Calculated properties

## cesium silver bismuth bromide (Cs₂AgBiBr₆) [Fm3̄m]
LDA results
cell volume per atom: 33.6 Å^3/atom

## ZnTiO3 [Cmc21], +3% uniaxial strain along [010]
r²SCAN results
cell volume per atom: 10.7 Å^3/atom

## ordered Cs₀.₅Na₀.₅I [P4/nmm]
PET-MAD-S 1.6 (machine-learned potential) results
cell volume per atom: 47.3 Å^3/atom

## Zr₂Ti₃Ir [R3̄m]
r²SCAN results
cell volume per atom: 18.3 Å^3/atom